formula  case  functional  remark  O 1s binding energy shift in the initial-state approximation, relative to the O mean in the pristine film [eV]  initial-state O 1s core-level shift (CLS) from the same atom's binding energy in the pristine structure [eV]
low-density a-InGaZnO<sub>4</sub> (ρ = 5.53 g/cm³)  O atom (bonded to 1 In, 1 Ga and 1 Zn; 3.49 Å from the defect) at an O vacancy (charge 0; the missing O was bonded to 2 In and 1 Ga; nearest metals In at 1.9 Å, In at 2.0 Å, Ga at 2.9 Å, Zn at 3.9 Å and Zn at 4.0 Å)  r2SCAN  not checked against measurements; a learned potential made the glass; with the core hole its sign may differ  0.34  0.04